Calculated properties

HISS run on N on O's site near the interface of amorphous HfO2 on amorphous In3GaZn2O8, 0.5 Å into the amorphous HfO2 from interface 1, at a site bonded to 2 Hf + 1 In + 1 Zn (remark: one site in one model; a metastable level in HSE06; includes a wider rearrangement of the stack; not converged with the cell's size; the same calculation in HSE06 missed its lab check) finished: transition level above valence band of amorphous In3GaZn2O8 (+4/+3) = 2.98 eV, transition level above valence band of amorphous In3GaZn2O8 (+4/+2) = 2.15 eV, transition level above valence band of amorphous In3GaZn2O8 (+3/+2) = 1.31 eV, transition level above valence band of amorphous In3GaZn2O8 (+2/+1) = 1.75 eV
r²SCAN run on HfN [Fm-3m], Fe on N's site (remark: not checked against measurements) finished: solution energy (against bulk Fe and N2) = 6.46 eV
RPBE on rescaled r2SCAN geometries run on PtAl2 [Fm-3m], C trapped at a vacancy of Pt, C next to 8 Al (remark: not checked against measurements; the lowest interstitial has a host atom off its site, which may take a high barrier to reach; in the undisturbed crystal it would dissolve less, bind to vacancies more strongly and perhaps move faster) finished: binding energy of interstitial C to the vacancy (positive if they attract, without zero-point energy) = 2.07 eV, binding energy of interstitial C to the vacancy (positive if they attract, with zero-point energy from r2SCAN) = 2.12 eV
ωB97M-V/SMD//B3LYP-D4 run on silicon–carbon bond scission by the HF₂⁻ ion in water for SiC or SiCO modeled as the cluster SiF₃-C(SiH₃)₃, 3 further explicit waters, etchant at 1 mol/L, associative path (remark: this method missed its lab check; rough, as its top isn't a saddle) finished: Gibbs energy barrier at 25 °C (largest rise from the reactants or any minimum reached first) = 81.9 kJ/mol, log10 of the Eyring rate per bond in s⁻¹ (25 °C, 1 mol/L of etchant) = -1.6, log10 of the second-order Eyring rate constant per bond in L mol⁻¹ s⁻¹ (25 °C, dilute limit) = -0.8
r²SCAN run on Mo occupying Si sites at the coincidence-lattice interface of tetragonal WSi₂(110) against Ti-terminated TiN(111), one solute atom per 0.71 nm², matched at 4:9 surface cells, rotated by 0.2°, TiN strained by 1.2% and 0.4% (remark: not checked against measurements; an idealized interface, with no sites tried inside the TiN) finished: segregation energy from a substitutional site in bulk WSi2 (negative if bound) (most stable site) = -2.44 eV
r²SCAN run on amorphous InGaZnO_x (In/Ga/Zn molar ratio 1/4/1), Ga atom (bonded to 5 O; 3.69 Å from the defect) at an O vacancy holding one H (charge -1; as H on metal; the missing O was bonded to 2 Ga; nearest metals Ga at 1.9 Å, Ga at 2.3 Å, Zn at 2.6 Å, Ga at 2.9 Å and Zn at 3.0 Å) (remark: not checked against measurements; a learned potential made the glass; metals trap two of the electrons, and in HSE06 such forms are almost never as stable as charge +1; without the cell's charged background, about 0.2 eV higher per unit of positive charge; with the core hole its sign may differ) finished: initial-state Ga 1s binding-energy shift (relative to its element's mean in the defect-free film) = -0.04 eV, initial-state Ga 1s binding-energy shift (relative to the same atom without the defect) = -0.01 eV
r2SCAN+rVV10//rev-vdW-DF2 run on an adlayer of NH2 on Al/Cu-terminated η2-CuAl(001) (axes b < c < a), 1.23 nm² cell (remark: not checked against measurements; at best metastable in rev-vdW-DF2; may be far too high, as forms that rebuild the surface were set aside) finished: mean formation energy per adsorbate (12.2 per nm², against NH3(g) and H2(g)) = -0.49 eV
r2SCAN on HSE06 geometries run on m-zirconium oxide, Ta–Y complex (TaZr–YZr), charge +1, spin 1/2, about C1 symmetry, nucleus: O with 3 Zr at 2.07 to 2.18 Å, 2.68 Å from the atom with the most spin finished: quadrupole coupling eQVzz/h of ¹⁷O = 1.12 MHz, net spin on the atom (in its Voronoi cell) = 0.084 electrons